First-principles data

| Crystal | Space group | Method | Strongest infrared line [cm-1] | Strongest infrared line's intensity [km/mol] | Total infrared intensity [km/mol] | Highest polar longitudinal frequency [cm-1] |
|---|---|---|---|---|---|---|
| PtB2S4O16 | P-1 | r²SCAN+rVV10 and r²SCAN | 978 | 4638 | 18101 | 1426 |
| tetragonal NiZnMg30O32 | P4/mmm, #123 | r²SCAN+U and HSE06 | 396 | 21007 | 38048 | 714 |
| orthorhombic CrGa2SbO8 | Cmmm, #65 | r²SCAN+U and HSE06 | 144 | 4376 | 16014 | 802 |
| NaBaScSi2O7 | P21/m | r2SCAN | 967 | 1228 | 9683 | 1103 |
| triclinic Gd3NCl6 | P-1, #2 | r²SCAN and HSE06 | 517 | 755 | 4081 | 566 |
| monoclinic MoMgLa2O6 | P21/c, #14 | r²SCAN+U and HSE06 | 359 | 931 | 9598 | 679 |
| orthorhombic palladium metaarsenate | Pmna, #53 | r2SCAN | 790 | 1625 | 5163 | 923 |
| monoclinic C6H4Cl2N2NiO | P2/c, #13 | r²SCAN+rVV10 and HSE06 | 752 | 176 | 1034 | 3227 |
| rhombohedral magnesium orthovanadate | R-3m, #166 | r2SCAN | 840 | 3075 | 9286 | 950 |
| monoclinic Th2FeS5 | C2/c, #15 | r²SCAN and HSE06 | 179 | 1086 | 4903 | 353 |
| orthorhombic RuOCl2 | Immm, #71 | r²SCAN+rVV10 and HSE06 | 683 | 18447 | 19169 | 964 |
| rhombohedral Sn3Sr14As12 | R3, #146 | r²SCAN+rVV10 and r²SCAN | 162 | 816 | 7961 | 220 |